Simulation summary

Calculations on La incorporated on the Y sublattice (next to 3 P and 3 Te) in Y8P3Te4Se in #166 (site fraction 1/16) with r2SCAN yield a density of states within about 0.4 eV of the Fermi level of 0.365 states/eV per atom. Calculations on a Zr2Ti2CN3(11-20) slab in #160 (6.3 Å thin film) with WC yield a work function of 2.87 eV. Calculations on VNbO4 in #15 with r2SCAN yield a net magnetic moment of 0.33 μB/atom. With N12, we obtain for Ba2MgS2I2 in I4/mmm a hole mass (harmonic mean over directions) of 0.915 m_e, a shear modulus (Hill average) of 19.33 GPa, a Young's modulus (Hill average) of 48.25 GPa, an elastic constant C11 of 67.98 GPa, an elastic constant C12 of 28.51 GPa and an elastic constant C13 of 16.18 GPa.